{"compound": "(001)-oriented Ge2Si3 surface", "space_group": "#12", "system": "H-capped slab of thickness 10.6 Å", "method": "PBE0@PBE", "calculated VBM–CBM gap [eV]": 2.57}
{"compound": "Cd2SSe", "space_group": "#8", "method": "PBEsol", "calculated VBM–CBM gap [eV]": 0.48}
{"compound": "MoWO6", "space_group": "#4", "method": "PBE+U", "calculated VBM–CBM gap [eV]": 1.13}
{"compound": "(11-20)-oriented LiNaCl2 surface", "space_group": "#166", "system": "film 7.5 angstroms in thickness", "method": "HSE06@PBE", "calculated VBM–CBM gap [eV]": 6.06}
{"compound": "LiAlO2", "space_group": "P41212", "system": "(001) surface, 6.3 Å film", "method": "HSE06@PBE", "calculated VBM–CBM gap [eV]": 5.52}
{"compound": "(010)-oriented Ga3Al3As4Sb2 surface", "space_group": "#8", "system": "film 12.5 angstroms in thickness", "method": "PBE", "calculated VBM–CBM gap [eV]": 0.65}
{"compound": "(11-20)-oriented RhRu surface", "space_group": "#187", "system": "film 8.1 angstroms in thickness", "method": "PBEsol", "calculated VBM–CBM gap [eV]": 0.00}
{"compound": "CuAgO", "space_group": "Cmme", "method": "HSE06", "calculated VBM–CBM gap [eV]": 1.49}